DFT results

We ran BEEF-vdW on Cu2Mo [R-3m] and found that its density of states within about 0.2 eV of the Fermi level is 0.685 states/eV per atom and its mean Fermi velocity is 5.673 10⁵ m/s.
When AlCuTiZn [F-43m] (in the TiPdZnAl lattice) is calculated with rev-vdW-DF2, the density of states within about 0.2 eV of the Fermi level is 0.584 states/eV per atom and the mean Fermi velocity is 3.149 10⁵ m/s.
When SnPb3CGe3 [P3m1] is calculated with WC, the density of states within about 0.2 eV of the Fermi level is 0.251 states/eV per atom.
We ran rVV10 on Y3Si2 [R-3m] and found that its density of states within about 0.2 eV of the Fermi level is 1.225 states/eV per atom.
We ran LDA on WPd3 [P63/mmc] and found that its density of states within about 0.2 eV of the Fermi level is 0.753 states/eV per atom.
We ran PBEsol on Ca2LuO6W [C2/m] (in the Sr2LuWO6 lattice) and found that its density of states within about 0.2 eV of the Fermi level is 0.451 states/eV per atom.
We ran r2SCAN on Au4Sc [I4/m] and found that its density of states within about 0.2 eV of the Fermi level is 0.275 states/eV per atom.
We ran r2SCAN on TaN (tantalum nitride) [Pm-3m] (in the WN lattice) and found that its density of states within about 0.2 eV of the Fermi level is 0.646 states/eV per atom, its Drude plasma energy (mean over directions) is 5.367 eV and its resistivity times mean free path, ρλ (mean over directions) is 7.625 10⁻¹⁶ Ω m².